First-principles data

[transition-state theory on HSE06-D3(BJ)//r2SCAN+rVV10] SiOCH model surface of methylated a-SiO₂ (2.8 Si-CH₃/nm², 1.4 OH/nm²), tricarbonyl(cycloheptatriene)molybdenum adsorbed, 1.45 nm² supercell, gas pressure 10 Pa (remark: not checked against measurements; one patch of a glass that a learned potential made; the slab may have a lower form): log₁₀ of the equilibrium fractional surface coverage of the undissociated molecule at 250 °C, reactions excluded = -6.7